Calculated properties

formula	space group	method	average volume of zirconium atoms by Bader partitioning [Å^3]	average volume of tungsten atoms by Bader partitioning [Å^3]	average volume of molybdenum atoms by Bader partitioning [Å^3]
ZrWMo	Imma	r²SCAN	14.6	21.3	19.3